DFT results

crystal, symmetry, case, theory, remark, result
Cr₃Ag₂SeS₅Te, "P3, No. 143", -, rev-vdW-DF2, -, density of states within about 0.4 eV of the Fermi level 0.439 states/eV per atom; spin polarisation near the Fermi level 70.67 %; largest spin moment on one atom 0.731 μB
GeSi₂C₃, "Cm, No. 8", "neutral vacancy on the silicon sublattice (site 1 of 4), 36-site supercell", DFT (LDA), -, density of states within about 0.4 eV of the Fermi level 0.226 states/eV per atom
Nb-W-Mo compound Nb₂W₂Mo, "I4/mmm, No. 139", "neutral antisite molybdenum on the niobium sublattice, 25-site supercell", DFT (r2SCAN), -, density of states within about 0.4 eV of the Fermi level 0.478 states/eV per atom
WMo₂ReS₈ (tungsten molybdenum rhenium sulfide), "Pm, No. 6", -, PBE+D3(BJ), doubtful, density of states within about 0.4 eV of the Fermi level 0.323 states/eV per atom
Ag₆ZnSi (silver zinc silicide), "Pmm2, No. 25", "zinc-site lithium, substitution level 1/4", DFT (r2SCAN), -, density of states within about 0.4 eV of the Fermi level 0.264 states/eV per atom
bcc titanium, -, -, DFT (PBEsol), -, density of states within about 0.4 eV of the Fermi level 2.170 states/eV per atom
CoNi3Al4, Im-3m, "neutral B interstitial, 32-atom cell", DFT (PBEsol), -, density of states within about 0.4 eV of the Fermi level 0.491 states/eV per atom
YZrB₄ (yttrium zirconium boride), "Immm, No. 71", -, DFT (PBE), -, "density of states within about 0.4 eV of the Fermi level 0.216 states/eV per atom; Drude plasma energy (mean over directions) 4.959 eV; resistivity times mean free path, ρλ (mean over directions) 14.01 10⁻¹⁶ Ω m²; energy of mixing from YB2 and ZrB2 in the P6/mmm structure 21.06 meV/atom"
Ga₂CaGeTe, "P6₃mc, No. 186", "neutral oxygen interstitial defect, 30-site supercell", DFT (PBE), -, density of states within about 0.4 eV of the Fermi level 0.100 states/eV per atom
Pt₃S₂Se₄, "P3m1, No. 156", -, DFT (PBE), -, density of states within about 0.4 eV of the Fermi level 0.213 states/eV per atom
Bi₂Se (bismuth selenide), "P3̄m1, No. 164", "neutral vacancy on the bismuth sublattice (site 2 of 4), 36-site supercell", DFT (PBEsol), doubtful, density of states within about 0.4 eV of the Fermi level 0.459 states/eV per atom
ordered Ge₀.₅SiSn₀.₅C, "I4̄m2, No. 119", "tin-site bismuth, substitution level 1/5", DFT (LDA), -, density of states within about 0.4 eV of the Fermi level 0.169 states/eV per atom